With HSE06 hybrid DFT, we obtain for a (110)-oriented surface of Co-Pt compound CoPt2 [I4/mmm, #139] (thickness t = 3.8 Å) a near-Fermi-level density of states (DOS, window half-width ≈ 0.2 eV) of 0.387 states/eV per atom, a near-EF spin polarization of -25.47 % and a highest spin moment of any atom of 2.574 μB.
With DFT-LDA, we obtain for Sc3Au2CuZn3 [P-62m] a near-Fermi-level density of states (DOS, window half-width ≈ 0.2 eV) of 0.650 states/eV per atom.
With r2SCAN meta-GGA, we obtain for a (11-20) film of Y2CuAs2 (about 8 Å thick (on the ordered crystal's own axes), with Li for the outermost Cu) a near-Fermi-level density of states (DOS, window half-width ≈ 0.2 eV) of 0.486 states/eV per atom.
Calculations on a (10-10) film of TaPd3 (about 14 Å thick ({10-10} on the underlying hexagonal axes), with Ni for the outermost Pd) with HSEsol yield a near-Fermi-level density of states (DOS, window half-width ≈ 0.2 eV) of 0.376 states/eV per atom.